Calculated properties

C15 HfZn2 (Fd-3m), Cu substituting for Zn, 25% Cu by SCAN => DOS within ~0.4 eV of EF 0.938 states/eV per atom